{"formula": "Sr6LaMn(BO3)6", "sg": "P-1", "case": "temperature: 300, mass of: La, mass: 88.9", "xc": "Boltzmann equation in r2SCAN+U, with La's mass set to 88.9", "remark": "without scattering by spins", "lattice thermal conductivity along b at 300 K by the Boltzmann equation in r2SCAN+U, with one element's mass changed [W/(m K)]": 1.36, "lattice thermal conductivity along c at 300 K by the Boltzmann equation in r2SCAN+U, with one element's mass changed [W/(m K)]": 1.23}
{"formula": "Zr5Cd3", "sg": "P4/mmm", "xc": "r2SCAN meta-GGA", "volume [Å³ per atom]": 22.1}
{"formula": "BeB2C2", "sg": "Pmmn", "xc": "r2SCAN meta-GGA", "volume [Å³ per atom]": 7.8}
{"formula": "Nb3GaC", "sg": "Cmcm", "xc": "r2SCAN meta-GGA", "spread of the superconducting gap over the Fermi surface in r2SCAN [%]": 62, "coherence length without defects in r2SCAN [nm]": 193, "London penetration depth without defects in r2SCAN [nm]": 73, "product of λ and the phonons' mean square energy in r2SCAN [meV²]": 441, "logarithmic mean energy of the phonons that couple [meV]": 20.7}
{"formula": "Ta5Ge3B", "sg": "P63/mcm", "xc": "r2SCAN, for the best-conducting or the mean polarisation", "remark": "above a zero of ε1 at 1.31 eV that is too damped to count", "energy of the lowest plasmon for the best-conducting or the mean polarisation [eV]": 21.74}
{"formula": "A15 Zr3Au(211) surface", "xc": "r2SCAN+rVV10", "work function [eV]": 3.71}
{"formula": "Cu4Au3Al2", "sg": "P-1", "xc": "r2SCAN meta-GGA", "root-mean-square Fermi velocity [10⁵ m/s]": 9.61, "plasma frequency along a [eV]": 7.43, "plasma frequency along b [eV]": 6.99, "plasma frequency along c [eV]": 6.35}
{"formula": "KNaMg2Si4O10F2", "sg": "C2/m", "xc": "r2SCAN meta-GGA", "density [g/cm³]": 2.90, "energy above competing phases [meV/atom]": -30, "cohesive energy [eV/atom]": 5.79}
{"formula": "InGa4As5", "sg": "Imm2", "xc": "r2SCAN+rVV10", "formation energy [eV per atom]": -0.41}
{"formula": "Hf5TaC6", "sg": "C2/m", "xc": "r2SCAN meta-GGA", "bulk modulus [GPa]": 262}
{"formula": "Li2NiSiO4", "sg": "Pmn21", "xc": "r2SCAN+U", "bulk modulus [GPa]": 100}
{"formula": "Y6Cu11O24", "sg": "P-1", "xc": "r2SCAN+U", "formation energy [eV per atom]": -1.89}
{"formula": "AgCr(SO4)2", "sg": "C2/m", "xc": "r2SCAN+U", "bulk modulus [GPa]": 53}
{"formula": "NdAg8Zn4(110) surface", "sg": "I4/mmm", "xc": "r2SCAN meta-GGA", "surface energy [J/m²]": 1.00}
{"formula": "ScVO2(SO3)2", "sg": "P21/c", "xc": "HSE06 hybrid DFT", "theoretical band gap [eV]": 3.55}
{"formula": "LiCu2Se2", "sg": "P-3m1", "xc": "r2SCAN meta-GGA", "density [g/cm³]": 5.55, "energy above competing phases [meV/atom]": 11, "cohesive energy [eV/atom]": 3.44, "states at Fermi level [per eV per atom]": 0.65}